Computed values

Formula  Case  Method  Remark  High-frequency dielectric constant perpendicular to the c axis  Extraordinary component of the high-frequency dielectric tensor, E ∥ c
wurtzite-type AlN with scandium substituted on 41.7% of the cation sites  (0001)-oriented film at 0% biaxial strain, single Al$_{28}$Sc$_{20}$N$_{48}$ special quasirandom structure  r²SCAN  the same calculation in r2SCAN+rVV10 missed its lab check  5.12  5.38
wurtzite-type Al$_{0.75}$Sc$_{0.25}$N with yttrium substituted on 2.08% of the cation sites  stress-free, Al$_{35}$Sc$_{12}$YN$_{48}$ SQS supercell, one configuration  LDA  the same calculation in r2SCAN+rVV10 missed its lab check  5.23  5.47
w-AlN with Mg at 6.25% of the metal sites and charge-balancing vacancies at 2.08% of the N sites  stress-free, Al$_{45}$Mg$_3$N$_{47}$ SQS supercell, one configuration  GGA-PBEsol  the same calculation in r2SCAN+rVV10 missed its lab check  4.66  4.95
Li-Si co-doped wurtzite GaN with 12.5% Li and 25% Si on the cation sites  stress-free, Ga$_{30}$Si$_{12}$Li$_6$N$_{48}$ SQS supercell, one configuration  HSE  the same calculation in r2SCAN+rVV10 missed its lab check  4.75  4.90
wurtzite-type ZnO with beryllium substituted on 33.3% of the cation sites  stress-free, Zn$_{32}$Be$_{16}$O$_{48}$ SQS supercell, one configuration  r²SCAN  the same calculation in r2SCAN+rVV10 missed its lab check  3.73  3.80
Li-Ti co-doped wurtzite AlN with 8.33% Li and 16.7% Ti on the cation sites  stress-free, Al$_{36}$Ti$_8$Li$_4$N$_{48}$ SQS supercell, one configuration  GGA-PBEsol  the same calculation in r2SCAN+rVV10 missed its lab check  5.41  5.78
wurtzite-type Al$_{0.83}$Sc$_{0.17}$N with yttrium substituted on 8.33% of the cation sites  stress-free, Al$_{36}$Sc$_8$Y$_4$N$_{48}$ SQS supercell, one configuration  r2SCAN+rVV10  this method missed its lab check  4.85  5.04
Mg-doped wurtzite ZnO with Mg on 50% of cation sites, confined to alternate (0001) planes  supercell of Zn$_{24}$Mg$_{24}$O$_{48}$, σ$_{ij}$ = 0 for all components  GGA-PBEsol  the same calculation in r2SCAN+rVV10 missed its lab check  3.86  3.81
Sr-Zr co-doped wurtzite GaN with 25% Sr and 25% Zr on the cation sites  stress-free, Ga$_{24}$Sr$_{12}$Zr$_{12}$N$_{48}$ SQS supercell, one configuration  GGA-PBEsol  the same calculation in r2SCAN+rVV10 missed its lab check  6.94  6.93
wurtzite AlN with Yb on 4.17% of the cation sites  stress-free, one quasi-random Al46Yb2N48 cell  LDA  the same calculation in r2SCAN+rVV10 missed its lab check  4.59  4.79
Mg-Ta co-doped wurtzite AlN with 25% Mg and 12.5% Ta on the cation sites  (0001)-oriented film at +2% biaxial strain, single Al$_{30}$Mg$_{12}$Ta$_6$N$_{48}$ special quasirandom structure  r²SCAN  the same calculation in r2SCAN+rVV10 missed its lab check  4.76  5.12
Ca-Hf co-doped wurtzite AlN with 16.7% Ca and 16.7% Hf on the cation sites  (0001)-oriented film at +3% biaxial strain, single Al$_{32}$Ca$_8$Hf$_8$N$_{48}$ special quasirandom structure  r²SCAN  the same calculation in r2SCAN+rVV10 missed its lab check  4.97  5.16
wurtzite Al0.75Sc0.25N with Si on 6.25% of the cation sites and compensating vacancies on 2.08% of the cation sites  (0001) film at +2% biaxial strain, one quasi-random Al32Sc12Si3N48 cell  r2SCAN+rVV10  this method missed its lab check  4.84  5.07
Zn-Hf co-doped wurtzite AlN with 8.33% Zn and 8.33% Hf on the cation sites  (0001)-oriented film at +3% biaxial strain, single Al$_{40}$Zn$_4$Hf$_4$N$_{48}$ special quasirandom structure  r2SCAN+rVV10  this method missed its lab check  4.68  4.93
wurtzite-type GaN with boron substituted on 12.5% of the cation sites  stress-free, Ga$_{42}$B$_6$N$_{48}$ SQS supercell, one configuration  LDA  the same calculation in r2SCAN+rVV10 missed its lab check  5.62  5.82
wurtzite-type AlN with yttrium substituted on 16.7% of the cation sites  (0001)-oriented film at -2% biaxial strain, single Al$_{40}$Y$_8$N$_{48}$ special quasirandom structure  r²SCAN  the same calculation in r2SCAN+rVV10 missed its lab check  4.68  4.85
wurtzite AlN with Zn on 16.7% of the cation sites and Si on 16.7% of the cation sites  (0001) film at -1% biaxial strain, one quasi-random Al32Zn8Si8N48 cell  GGA-PBEsol  the same calculation in r2SCAN+rVV10 missed its lab check  4.84  5.09
Zn-Zr co-doped wurtzite AlN with 25% Zn and 25% Zr on the cation sites  stress-free, Al$_{24}$Zn$_{12}$Zr$_{12}$N$_{48}$ SQS supercell, one configuration  LDA  the same calculation in r2SCAN+rVV10 missed its lab check  6.26  6.52
Ca-Hf co-doped wurtzite GaN with 16.7% Ca and 16.7% Hf on the cation sites  (0001)-oriented film at +2% biaxial strain, single Ga$_{32}$Ca$_8$Hf$_8$N$_{48}$ special quasirandom structure  GGA-PBEsol  the same calculation in r2SCAN+rVV10 missed its lab check  6.44  6.58
Ca-Ge co-doped wurtzite AlN with 25% Ca and 25% Ge on the cation sites  stress-free, Al$_{24}$Ca$_{12}$Ge$_{12}$N$_{48}$ SQS supercell, one configuration  GGA-PBEsol  the same calculation in r2SCAN+rVV10 missed its lab check  5.41  5.53
wurtzite GaN with Sc on 33.3% of the cation sites, with the dopants filling whole columns along c  stress-free, Ga32Sc16N48 cell  r²SCAN  the same calculation in r2SCAN+rVV10 missed its lab check  5.76  5.83
wurtzite-type Al$_{0.83}$Sc$_{0.17}$N with yttrium substituted on 2.08% of the cation sites  stress-free, Al$_{39}$Sc$_8$YN$_{48}$ SQS supercell, one configuration  HSE  the same calculation in r2SCAN+rVV10 missed its lab check  4.51  4.68
Li-Si co-doped wurtzite GaN with 4.17% Li and 8.33% Si on the cation sites  stress-free, Ga$_{42}$Si$_4$Li$_2$N$_{48}$ SQS supercell, one configuration  r2SCAN+rVV10  this method missed its lab check  5.25  5.40
La-doped wurtzite AlN with La on 25% of cation sites, confined to alternate (0001) planes  supercell of Al$_{36}$La$_{12}$N$_{48}$, σ$_{ij}$ = 0 for all components  HSE  the same calculation in r2SCAN+rVV10 missed its lab check  5.47  5.13